[HSE06 on r2SCAN geometries] amorphous InGaZnO4 (cooled at 270 K/ps), In atom (bonded to 6 O at 2.02 to 2.37 Å), defect-free, quenched sample 3 (remark: such values missed their lab check, which had only other elements; a learned potential made the glass): ¹¹⁵In quadrupolar coupling constant C_Q = -242 MHz